Compound & Case & Theory & Remark & Result \\
\hline
gaseous CuCl2 & name: copper dichloride & binary-encounter-Bethe (BEB) theory on Hartree-Fock orbitals with an ωB97M-V threshold & not checked against measurements & total electron impact ionisation cross-section at 12 eV 0.0857 Å²; total electron impact ionisation cross-section at 15 eV 1.08 Å² \\
gaseous InCl3 & name: indium trichloride & binary-encounter-Bethe (BEB) theory on Hartree-Fock orbitals with an ωB97M-V threshold & not checked against measurements & total electron impact ionisation cross-section at 12 eV 0.0175 Å² \\
gaseous AsBr3 & name: arsenic tribromide & binary-encounter-Bethe (BEB) theory on G0W0 levels//ωB97X-D3(BJ) & not checked against measurements & total electron impact ionisation cross-section at 12 eV 0.975 Å²; total electron impact ionisation cross-section at 15 eV 3.90 Å²; total electron impact ionisation cross-section at 20 eV 8.25 Å²; total electron impact ionisation cross-section at 30 eV 13.4 Å²; total electron impact ionisation cross-section at 50 eV 16.6 Å²; total electron impact ionisation cross-section at 70 eV 16.6 Å² \\
gaseous ZrH2F2 & name: difluorodihydridozirconium & binary-encounter-Bethe (BEB) theory on G0W0 levels//ωB97X-D3(BJ) & not checked against measurements & total electron impact ionisation cross-section at 12 eV 0.108 Å²; total electron impact ionisation cross-section at 15 eV 0.835 Å²; total electron impact ionisation cross-section at 20 eV 2.44 Å²; total electron impact ionisation cross-section at 30 eV 4.70 Å²; total electron impact ionisation cross-section at 50 eV 6.64 Å²; total electron impact ionisation cross-section at 70 eV 7.30 Å² \\
gaseous 2-C4F8 & name: (E)-octafluoro-2-butene & binary-encounter-Bethe (BEB) theory on G0W0 levels//ωB97X-D3(BJ) & not checked against measurements & total electron impact ionisation cross-section at 12 eV 0.0214 Å²; total electron impact ionisation cross-section at 15 eV 0.237 Å²; total electron impact ionisation cross-section at 20 eV 1.61 Å²; total electron impact ionisation cross-section at 30 eV 5.94 Å²; total electron impact ionisation cross-section at 50 eV 11.2 Å²; total electron impact ionisation cross-section at 70 eV 13.6 Å² \\
gaseous NbCl4(OtBu) & name: (tert-butoxo)tetrachloroniobium & binary-encounter-Bethe (BEB) theory on Hartree-Fock orbitals with an ωB97M-V threshold & not checked against measurements & total electron impact ionisation cross-section at 12 eV 0.205 Å²; total electron impact ionisation cross-section at 15 eV 2.18 Å²; total electron impact ionisation cross-section at 20 eV 8.24 Å²; total electron impact ionisation cross-section at 30 eV 17.0 Å²; total electron impact ionisation cross-section at 50 eV 24.6 Å²; total electron impact ionisation cross-section at 70 eV 26.4 Å² \\
gaseous GeO(OH) & name: hydroxooxogermanium & binary-encounter-Bethe (BEB) theory on G0W0 levels//ωB97X-D3(BJ) & not checked against measurements & total electron impact ionisation cross-section at 12 eV 0.128 Å²; total electron impact ionisation cross-section at 15 eV 0.862 Å²; total electron impact ionisation cross-section at 20 eV 2.31 Å²; total electron impact ionisation cross-section at 30 eV 4.39 Å²; total electron impact ionisation cross-section at 50 eV 6.24 Å²; total electron impact ionisation cross-section at 70 eV 6.75 Å² \\
gaseous Si(OH)(OMe)3 & name: hydroxytrimethoxysilane & binary-encounter-Bethe (BEB) theory on G0W0 levels//ωB97X-D3(BJ) & not checked against measurements & total electron impact ionisation cross-section at 12 eV 0.201 Å²; total electron impact ionisation cross-section at 15 eV 1.59 Å²; total electron impact ionisation cross-section at 20 eV 5.26 Å²; total electron impact ionisation cross-section at 30 eV 11.3 Å²; total electron impact ionisation cross-section at 50 eV 16.8 Å²; total electron impact ionisation cross-section at 70 eV 18.5 Å² \\
gaseous CNMe & name: methyl isocyanide & binary-encounter-Bethe (BEB) theory on G0W0 levels//ωB97X-D3(BJ) & not checked against measurements & total electron impact ionisation cross-section at 12 eV 0.0255 Å²; total electron impact ionisation cross-section at 15 eV 0.564 Å²; total electron impact ionisation cross-section at 20 eV 1.80 Å²; total electron impact ionisation cross-section at 30 eV 3.87 Å²; total electron impact ionisation cross-section at 50 eV 5.73 Å²; total electron impact ionisation cross-section at 70 eV 6.21 Å² \\
gaseous IrOCl3 & name: trichlorooxoiridium & binary-encounter-Bethe (BEB) theory on G0W0 levels//ωB97X-D3(BJ) & not checked against measurements & total electron impact ionisation cross-section at 12 eV 0.354 Å²; total electron impact ionisation cross-section at 15 eV 2.12 Å²; total electron impact ionisation cross-section at 20 eV 6.05 Å²; total electron impact ionisation cross-section at 30 eV 11.4 Å²; total electron impact ionisation cross-section at 50 eV 15.8 Å²; total electron impact ionisation cross-section at 70 eV 16.8 Å² \\
gaseous SbFCl2 & name: dichlorofluoroantimony & binary-encounter-Bethe (BEB) theory on G0W0 levels//ωB97X-D3(BJ) & not checked against measurements & total electron impact ionisation cross-section at 12 eV 0.103 Å²; total electron impact ionisation cross-section at 15 eV 1.42 Å²; total electron impact ionisation cross-section at 20 eV 4.15 Å²; total electron impact ionisation cross-section at 30 eV 7.92 Å²; total electron impact ionisation cross-section at 50 eV 11.0 Å²; total electron impact ionisation cross-section at 70 eV 11.6 Å² \\
gaseous WF6(thf) & name: hexafluoro(tetrahydrofuran)tungsten & binary-encounter-Bethe (BEB) theory on G0W0 levels//ωB97X-D3(BJ) & not checked against measurements & total electron impact ionisation cross-section at 12 eV 0.0325 Å²; total electron impact ionisation cross-section at 15 eV 0.716 Å²; total electron impact ionisation cross-section at 20 eV 4.56 Å²; total electron impact ionisation cross-section at 30 eV 11.9 Å²; total electron impact ionisation cross-section at 50 eV 19.3 Å²; total electron impact ionisation cross-section at 70 eV 22.0 Å² \\
gaseous GaO(OH) & name: hydroxooxogallium & binary-encounter-Bethe (BEB) theory on G0W0 levels//ωB97X-D3(BJ) & not checked against measurements & total electron impact ionisation cross-section at 12 eV 0.267 Å²; total electron impact ionisation cross-section at 15 eV 0.995 Å²; total electron impact ionisation cross-section at 20 eV 2.32 Å²; total electron impact ionisation cross-section at 30 eV 4.19 Å²; total electron impact ionisation cross-section at 50 eV 6.07 Å²; total electron impact ionisation cross-section at 70 eV 6.69 Å² \\
gaseous WCl5(OSiMe3) & name: pentachloro(trimethylsiloxo)tungsten & binary-encounter-Bethe (BEB) theory on G0W0 levels//ωB97X-D3(BJ) & not checked against measurements & total electron impact ionisation cross-section at 12 eV 0.835 Å²; total electron impact ionisation cross-section at 15 eV 4.97 Å²; total electron impact ionisation cross-section at 20 eV 13.9 Å²; total electron impact ionisation cross-section at 30 eV 25.8 Å²; total electron impact ionisation cross-section at 50 eV 34.9 Å²; total electron impact ionisation cross-section at 70 eV 36.5 Å² \\
gaseous GaO2 & name: gallium dioxide & binary-encounter-Bethe (BEB) theory on Hartree-Fock orbitals with an ωB97M-V threshold & not checked against measurements & total electron impact ionisation cross-section at 12 eV 0.195 Å²; total electron impact ionisation cross-section at 15 eV 0.755 Å²; total electron impact ionisation cross-section at 20 eV 1.84 Å² \\
gaseous AcOMe & name: methyl acetate & binary-encounter-Bethe (BEB) theory on G0W0 levels//ωB97X-D3(BJ) & not checked against measurements & total electron impact ionisation cross-section at 12 eV 0.116 Å²; total electron impact ionisation cross-section at 15 eV 0.725 Å²; total electron impact ionisation cross-section at 20 eV 2.80 Å²; total electron impact ionisation cross-section at 30 eV 6.33 Å²; total electron impact ionisation cross-section at 50 eV 9.64 Å²; total electron impact ionisation cross-section at 70 eV 10.6 Å² \\
gaseous WO2(OH)(OtBu) & name: (tert-butoxo)(hydroxo)dioxotungsten & binary-encounter-Bethe (BEB) theory on G0W0 levels//ωB97X-D3(BJ) & not checked against measurements & total electron impact ionisation cross-section at 12 eV 0.191 Å²; total electron impact ionisation cross-section at 15 eV 1.88 Å²; total electron impact ionisation cross-section at 20 eV 6.55 Å²; total electron impact ionisation cross-section at 30 eV 13.6 Å²; total electron impact ionisation cross-section at 50 eV 20.1 Å²; total electron impact ionisation cross-section at 70 eV 21.9 Å² \\
gaseous COS & name: carbonyl sulfide & binary-encounter-Bethe (BEB) theory on G0W0 levels//ωB97X-D3(BJ) & not checked against measurements & total electron impact ionisation cross-section at 12 eV 0.147 Å²; total electron impact ionisation cross-section at 15 eV 0.772 Å²; total electron impact ionisation cross-section at 20 eV 2.01 Å²; total electron impact ionisation cross-section at 30 eV 4.02 Å²; total electron impact ionisation cross-section at 50 eV 5.75 Å²; total electron impact ionisation cross-section at 70 eV 6.18 Å² \\